Simulation summary

| compound | system | functional | remark | result |
|---|---|---|---|---|
| NH2/H-terminated AlN(10-10) (one NH2 on each surface Al, one H on each surface N) | band of the Si-N stretch of NH bonded to Al and Si (mixed with the skeletal bend at Si bonded to three C and N; bend of NH bonded to three Al; one mode per cell) at the reacting site after the step N-H* + SiMe3(NMe2) → N-SiMe3* + HNMe2, 0.9 nm² cell | GGA-PBEsol | not checked against measurements; the product may have lower forms; rough, from few k-points | IR band intensity per simulation cell (sum over both field directions parallel to the surface) 5.9 km/mol |
| Si(100)-(2×1), with one H on each dimer atom | band of the rock of CH2 bonded to C and N (mixed with the rock of CH3 bonded to C; 3 modes per cell) at the reacting site after the step Si-H* + Hf(NEtMe)4 → Si-Hf(NEtMe)3* + HNEtMe, 1.2 nm² cell | rev-vdW-DF2 | not checked against measurements; the product may have lower forms | IR intensity per cell from the dynamic dipole normal to the surface 0.2 km/mol |
| hydroxylated hexagonal La2O3(0001), with 10.0 OH per nm² | band of the O-H stretch of hydrogen-bonded OH bonded to two La (one mode per cell), 1.2 nm² cell | GGA-PBEsol | not checked against measurements; one of several forms of this termination; rough, from few k-points | IR band intensity per simulation cell (sum over both field directions parallel to the surface) 420 km/mol |
| β-Si3N4(0001) with NH2 and NH coverages of 6.0 and 6.0 nm⁻² | band of the scissor of NH2 bonded to Hf and Si (one mode per cell) at the reacting site after the step N-H* + Hf(NEtMe)4 → N-Hf(NEtMe)3* + HNEtMe, 1.5 nm² cell | GGA-PBEsol | not checked against measurements; the product may have lower forms; rough, from few k-points | IR band intensity per simulation cell (sum over both field directions parallel to the surface) 38 km/mol |
| amorphous SiO2 with 4.1 OH per nm² | band of the symmetric C-H stretch of CH3 bonded to O (2 modes per cell) at the reacting site after the step O-H* + Si(nPr)(OMe)3 → O-Si(nPr)(OMe)2* + MeOH, 1.5 nm² cell | rev-vdW-DF2 | not checked against measurements; one small patch, and a learned potential made the glass; the product may have lower forms | IR intensity per cell from the dynamic dipole normal to the surface 23 km/mol |
| pristine Ru(0001) slab | band of the bend of CH bonded to two C and Ru (mixed with the bend of NH bonded to C and Ru; C-C stretch of CH bonded to two C and Ru; the 7th highest in wavenumber of 7 such; 5 modes per cell) at the reacting site after the step aniline → NHPh* + H* (aniline dissociates at a bond to H), 1.0 nm² cell | rev-vdW-DF2 | not checked against measurements; the product may have lower forms | IR intensity per cell from the dynamic dipole normal to the surface 47 km/mol |
| fluorinated α-Al2O3(0001), with 5.1 terminal F and 5.1 bridging F per nm² | band of the Al-F stretch of F bonded to Al (mixed with the motion of the slab's own bonds; 7 modes per cell), 1.4 nm² cell | r2SCAN+rVV10 | not checked against measurements | IR intensity per cell from the dynamic dipole normal to the surface 520 km/mol |
| bare (-111) surface of monoclinic HfO2 | band of the rock of CH3 bonded to Si (mixed with the antisymmetric Si-C stretch of CH3 bonded to Si; the 2nd highest in wavenumber of 3 such; 2 modes per cell) at the reacting site after the step SiMe3(NMe2) → SiMe3* + NMe2*, 1.3 nm² cell | r2SCAN+rVV10 | not checked against measurements; the product may have lower forms | IR intensity per cell from the dynamic dipole normal to the surface 0.6 km/mol |